r2SCAN+rVV10 predicts that Te_S (next to 3 Cd and 3 Pb) in CdPb₂S₃ (space group P3̄m1, #164) (substituted fraction x = 1/27) has a substitution energy E_sub of 0.9 eV.
r²SCAN gives Zn_Co in OsCoF₆ (space group R3̄, #148) (substituted fraction x = 1/4) (remark: doubtful: two programs disagree under PBEsol) a substitution energy E_sub of -1.4 eV.
r²SCAN gives Cl substituting for F (2-fold site) in PdAgF4 (space group C2/c) (1 in 16) a substitution energy E_sub of 0.9 eV.
HSE predicts that I_Se (next to 3 Ag, 1 Bi and 2 Sb) in BiAg₂SbSe₄ (space group Imma, #74) (substituted fraction x = 1/16) (remark: doubtful: it includes the strain energy of another functional's geometry) has a substitution energy E_sub of 0.8 eV.